{"formula": "OH adsorbed on α-cristobalite SiO2(101) with 2.4 OSiMe3 and 2.4 OH per nm²", "case": "molecularly adsorbed at 0.61 per nm²", "xc": "r²SCAN+rVV10", "remark": "not checked against measurements; one of several forms of this termination; at best metastable, as a reacted form is lower in r2SCAN+rVV10", "adsorption energy (negative if bound) [eV]": -0.68}
{"formula": "Pt(111)-supported Al2 cluster", "case": "lowest-energy geometry found, no chemical reaction with the support", "xc": "RPBE", "remark": "the same calculation in r2SCAN+rVV10 missed its lab check", "binding energy per atom against isolated adatoms (positive if bound) [eV]": -0.05, "energy to detach one atom as an isolated adatom [eV]": -0.10, "energy per atom relative to the bulk metal [eV]": -1.21, "binding energy per atom against free atoms (positive if bound) [eV]": 4.37}
{"formula": "amorphous In2O3", "case": "O atom (bonded to 4 In; 3.53 Å from the defect) at interstitial H (charge -1; as H on metal; nearest metals In at 1.9 Å, In at 2.0 Å, In at 2.9 Å, In at 3.0 Å and In at 3.2 Å)", "xc": "HSE06 on r²SCAN geometries", "remark": "such values missed their lab check; a learned potential made the glass; usually not the lowest form at this charge; the sign means little, as η is near 1", "quadrupole coupling C_Q of ¹⁷O [MHz]": 1.71}
{"formula": "gaseous GaCl3(OH2)", "case": "name: aquatrichlorogallium", "xc": "ωB97X-D3(BJ)", "largest Cl-Ga-O angle [degrees]": 105}
{"formula": "polar orthorhombic (Pca21) HfO2 with Al on 6.25% of the cation sites and compensating vacancies on 1.56% of the O sites", "case": "(001) film at +1% biaxial strain, one quasi-random Hf30Al2O63 cell", "xc": "r²SCAN+rVV10", "remark": "not checked against measurements", "mean static permittivity (at fixed strain)": 23.2, "static permittivity normal to the film (at fixed strain)": 25.4, "mean optical permittivity": 4.62, "static permittivity along the long axis a (at fixed strain)": 19.2, "static permittivity along b (at fixed strain)": 25.1, "static permittivity along the polar axis c (at fixed strain)": 25.4}
{"formula": "clean m-HfO2(-111)", "case": "F atom (bonded to W, and to Hf of the surface; one of 2 alike) of intact adsorbed WF6, adsorbed at an areal density of 0.76/nm²", "xc": "r²SCAN ΔSCF on r²SCAN+rVV10 geometries", "remark": "its lab check passed, but had no case like this; at best metastable, as a reacted form is lower", "core-level F 1s binding energy (from the vacuum level of the adsorbate-free surface, calibrated to one measured line) [eV]": 690.26}
{"formula": "gaseous Ga(O2CH)3", "case": "name: tris(formato)gallium", "xc": "binary-encounter-Bethe (BEB) theory on Hartree-Fock orbitals with an ωB97M-V threshold", "remark": "not checked against measurements", "total electron-impact ionization cross section at 12 eV [Å²]": 0.0455, "total electron-impact ionization cross section at 15 eV [Å²]": 0.700, "total electron-impact ionization cross section at 20 eV [Å²]": 2.82, "total electron-impact ionization cross section at 30 eV [Å²]": 7.46, "total electron-impact ionization cross section at 50 eV [Å²]": 12.4, "total electron-impact ionization cross section at 70 eV [Å²]": 14.4}
{"formula": "the Σ11 (995)/(-3 -3 13)[1-10] asymmetric tilt grain boundary in fcc Ir", "xc": "DFT-r2SCAN", "remark": "not checked against measurements", "work of separation [J/m²]": 4.74}
{"formula": "one I atom replacing one Si atom 4.2 Å under the Si-terminated (10-12) face of TaSi2", "xc": "rev-vdW-DF2", "height of I above the clean surface's top atoms [Å]": -4.09, "displacement of I from the lattice site [Å]": 0.07, "distance from I to the nearest Ta [Å]": 2.68, "distance from I to the nearest Si [Å]": 2.81, "Bader charge of I [e]": -0.54, "largest displacement of a host atom [Å]": 0.30}
{"formula": "gas-phase reaction SbMe2(NCO) → SbMe2 + NCO", "xc": "a collision-limit estimate on ωB97M-V//PBE0-D3(BJ)", "remark": "not checked against measurements", "log10 of an upper bound on the high-pressure rate constant in s⁻¹ (200 °C)": -19.3, "log10 of an upper bound on the high-pressure rate constant in s⁻¹ (300 °C)": -12.7, "log10 of an upper bound on the high-pressure rate constant in s⁻¹ (400 °C)": -8.1}
{"formula": "4H-CSi", "case": "Ni substituting for Si, 4H polytype, charge +1, spin 1/2, on the hexagonal site of Si, about Cs symmetry, nucleus: C with 3 Si at 1.90 to 1.91 Å and 1 Ni at 1.93 Å, 1.93 Å from the atom with the most spin", "xc": "DFT-HSE06", "principal ¹³C hyperfine value (smallest in size) [MHz]": -0.61, "principal ¹³C hyperfine value (middle in size) [MHz]": 9.93, "principal ¹³C hyperfine value (largest in size) [MHz]": -18.5, "core-polarization part of the isotropic ¹³C hyperfine coupling [MHz]": 6.83}
{"formula": "the gas-phase dissociative electron attachment e⁻ + BH(NEtMe) → B(NEtMe) + H⁻", "xc": "r²SCAN-D4//ωB97X-D3(BJ)", "remark": "not checked against measurements", "thermochemical threshold energy at 0 K [eV]": 2.58}